With DFT-PBEsol, we obtain for Y substituting for Ba in BaH2 [Pnma] (1 in 8) a substitutional energy of 0.38 eV. With DFT-PBE, we obtain for tin-site tantalum in cubic SnOS [P213] (1/8 substitution) (remark: doubtful: it includes the strain energy of another functional's geometry) a substitutional energy of -3.71 eV. With r2SCAN+D3(BJ)-ATM, we obtain for C substituting for N (site 7 of 8) in YSc5In2N8 [R3m] (1 in 24) (remark: doubtful: it includes the strain energy of another functional's geometry) a substitutional energy of 3.78 eV. With MACE-MPA-0 (machine-learned potential), we obtain for silver-site gold (site 1 of 4) in trigonal AlAg [P3m1] (1/16 substitution) a substitutional energy of -0.17 eV.